crystal, symmetry, system, functional, DOS within ~0.2 eV of EF [states/eV per atom]
Hf6Zr2N, Fm-3m, "(111) surface, 5.1 Å film", optB88-vdW, 1.409